SiGe (space group R3), neutral Ge vacancy (site 3 of 4), 48-atom cell by LDA (remark: doubtful) => cell spin magnetic moment 0.000 μ_B
NiHgF6 (space group No. 148), V_Hg^{0} center, 32-site supercell by vdW-DF => cell spin magnetic moment 2 μ_B, maximum local spin moment 0.237 μ_B
Na2ScAgF6 (space group No. 146), O_F center (4-fold site), on 1 of 24 sublattice sites by GGA-PBEsol => cell spin magnetic moment 1 μ_B, maximum local spin moment 0.379 μ_B
ilmenite-type ZnSiO3, Au_Si center, on 1 of 8 sublattice sites by r²SCAN => cell spin magnetic moment 1 μ_B, maximum local spin moment 0.368 μ_B
RaIn2P2 (space group P63/mmc), Cd substituting for In, 1 in 12 by CAM-B3LYP (remark: doubtful) => cell spin magnetic moment 0.500 μ_B, maximum local spin moment 0.122 μ_B
Na2PbMnCl6 (space group R3), Cr substituting for Mn, 1 in 4 by r²SCAN+rVV10 => cell spin magnetic moment 19 μ_B, maximum local spin moment 4.557 μ_B
Fr2ScTlBr6 (space group No. 225), Tl_i^{0} center, 30-site supercell by r²SCAN+D3(BJ)-ATM => cell spin magnetic moment 1 μ_B, maximum local spin moment 0.262 μ_B
RbKPb2I6 (space group R3), Te substituting for I (site 1 of 2), 1 in 18 by r²SCAN => cell spin magnetic moment 1 μ_B, maximum local spin moment 0.659 μ_B
In2Al4As5Sb (space group P3m1), Sn substituting for Al (site 2 of 4), 1 in 16 by r²SCAN (remark: doubtful: the moment doesn't fit the electron count, so bands are partly filled on this k-mesh) => cell spin magnetic moment 0.556 μ_B, maximum local spin moment 0.093 μ_B
InAl5Sb6 (space group No. 156), Pb_In center, on 1 of 4 sublattice sites by r²SCAN+rVV10 (remark: doubtful: the moment doesn't fit the electron count, so bands are partly filled on this k-mesh) => cell spin magnetic moment 0.597 μ_B, maximum local spin moment 0.090 μ_B
β-Y2Si2O7 (space group No. 12), Mn_Si center, on 1 of 6 sublattice sites by r²SCAN-L => cell spin magnetic moment 3 μ_B, maximum local spin moment 2.500 μ_B
CaZn3F8 (space group No. 8), V_Zn^{0} center (site 1 of 3), 36-site supercell by GGA-PBEsol (remark: doubtful: the moment doesn't fit the electron count, so bands are partly filled on this k-mesh) => cell spin magnetic moment 1.156 μ_B, maximum local spin moment 0.116 μ_B